1. bare Co(0001), surface Co atom (bonded to H and 9 Co; level with the adsorbate-free surface's top heavy atom; one of 2 alike) beside the adsorbed product of the step BH3 → BH2* + H*, coverage 1.19 per nm²: r²SCAN ΔSCF on r²SCAN+rVV10 geometries (remark: its lab check passed, but had no case like this; its calibration, in a metal, may not carry over; the product may have lower forms; about the mean of a spin-split line) core-level Co 2p3/2 binding energy (from the Fermi level, calibrated to one measured line) 778.37 eV